First-principles data

WSe₂, selenium recoil atom, 2H polytype, coordinated by 3 W, 150-atom supercell, T = 0 K, r2SCAN+rVV10 lattice parameters, recoil direction about 3° from [101̄0] and 65° from the direction to a bonded neighbor, impact parameter 1.5 Å with the W atom 3.9 Å ahead / r2SCAN molecular dynamics (remark: not checked against measurements) / stored energy E_stored of the relaxed displacement damage from a primary knock-on atom of 51.4 eV 7.64 eV
MoS2, recoiling Mo atom, 2H polytype, bonded to 6 S, 150-atom cell at 0 K, at r2SCAN+rVV10's lattice, kicked along [0.69 0.31 -1 -0.51], 31° from pointing at a bonded neighbour, on a line that passes 1.2 Å from the S atom 2.1 Å ahead / r2SCAN molecular dynamics (remark: not checked against measurements) / stored energy E_stored of the relaxed displacement damage from a primary knock-on atom of 22.6 eV 8.80 eV / stored energy E_stored of the relaxed displacement damage from a primary knock-on atom of 24.8 eV 8.78 eV
BN (F4̄3m), boron recoil atom, E_recoil = 117 eV, single run, T = 0 K, N = 184 atoms, CN = 4 (N), PKA direction [-1 1 0.2], 43° off the PKA→N bond vector, impact parameter b = 0.3 Å to B 2.5 Å ahead / HSE06 on r2SCAN geometries (remark: not checked against measurements) / stored defect energy after relaxation 30.10 eV
Si₂N₂O, nitrogen recoil atom, sinoite (c < b < a), bonded to 3 Si, 200-atom model, 0 K, kick ~3° from [001], 63° from aiming at a bonded neighbour, trajectory line 0.2 Å from the N atom 4.8 Å ahead, 61.6 eV knock-on, one trajectory / PBEsol on r2SCAN geometries (remark: not checked against measurements) / stored defect energy after relaxation 7.26 eV
GaP (F-43m), recoiling P atom, bonded to 4 Ga, 144-atom cell at 0 K, kicked along [1 0.08 0.09], 55° from pointing at a bonded neighbour, on a line that passes 1.4 Å from the Ga atom 4.3 Å ahead / r2SCAN molecular dynamics (remark: not checked against measurements) / stored energy E_stored of the relaxed displacement damage from a primary knock-on atom of 15.7 eV 7.65 eV / stored energy E_stored of the relaxed displacement damage from a primary knock-on atom of 17.2 eV 7.66 eV
GaN (P6₃mc), gallium recoil atom, wurtzite, coordinated by 4 N, 192-atom supercell at 0 K, recoil direction about 3° from [101̄0] and 59° from the direction to a bonded neighbor, impact parameter 0.6 Å with the N atom 3.7 Å ahead, single trajectory at a recoil energy of 51.4 eV / PBEsol on r2SCAN geometries (remark: not checked against measurements) / stored defect energy after relaxation 15.26 eV
InGaZnO₄, oxygen recoil atom, layered structure with Ga/Zn ordering, lattice parameters b < a < c, bonded to 1 Ga and 3 In, 182-atom cell, 0 K, knock-on direction roughly 3° off [010], 43° away from the nearest bond direction, path passing 0.2 Å from the O atom 3.3 Å ahead, one trajectory after a 15.7 eV recoil / PBEsol on r2SCAN geometries (remark: not checked against measurements; may depend on the k-points and the cell's size) / stored defect energy after relaxation 4.78 eV
ordered In₀.₅Ga₀.₅As, indium recoil atom, [1 0.68 -0.52] kick in CuAu-ordered zinc blende, 144-atom cell, T = 0 K, struck atom bonded to 4 As, 62° from the nearest bond, line passing 1.3 Å from the As atom 4.7 Å ahead / r2SCAN molecular dynamics (remark: not checked against measurements) / stored energy E_stored of the relaxed displacement damage from a primary knock-on atom of 10.9 eV 4.80 eV / stored energy E_stored of the relaxed displacement damage from a primary knock-on atom of 11.9 eV 4.92 eV